DFT-r2SCAN predicts that C$_{\mathrm{i}}$ in molybdenum mononitride (MoN) in Pnma (another low site, C takes a site of N and pushes that atom out, C next to 1 N, host N displaced off the lattice sites, 0.52 Å from the nearest ideal N site) has a d$_{min}$(C-N) of 1.32 Å.